Simulation summary

Task: estimate the HISS result for the point defect Se_Cl in a sheet of Br1 Cl1 Zr1 (12.5% Se) (remark: doubtful).
Answer: electron affinity 3.86 eV

Q: What does PET-MAD-S 1.6 (machine-learned potential) give for Cu10 Sn3 in P63/m?
A: The ΔHf is 0.03 eV atom⁻¹.

Task: estimate the hybrid DFT (HSE06) result for Fe13 Ir3 in P4/mmm.
Answer: ΔHf -0.22 eV atom⁻¹

Task: estimate the r²SCAN+SOC result for the ordered W0.5Mo0.5Pt2 (110) surface in P4/mmm (3.9 Å film).
Answer: density of states N(E) averaged over approximately EF ± 0.2 eV 1.032 states/eV per atom

Task: estimate the SevenNet-0 (machine-learned potential) result for the neutral point defect V_Sn (site 2 of 4) in Au1 Cu3 Sn4 in P-3m1 (48-atom cell, from the pure elements).
Answer: defect formation enthalpy ΔHf 1.22 eV

Q: What does PET-OMAD-S+D3(BJ) (machine-learned potential) give for Cu2 S1 Se1 Te1 Zr1 in C2/m?
A: The lowest optical phonon frequency at Γ (imaginary shown as negative) is 47.12 cm^-1.

Task: estimate the PET-OMAD-S (machine-learned potential) result for Pb4 S1 Sn1 Te4 in Cm.
Answer: V/N 31.3 A^3/atom

Task: estimate the hybrid DFT (HSE06) result for the point defect Cu_Zn (next to 4 Ru and 8 Zn) in Ag2 Ru1 Zn5 in C2/m (1 in 20).
Answer: density of states N(E) averaged over approximately EF ± 0.4 eV 0.254 states/eV per atom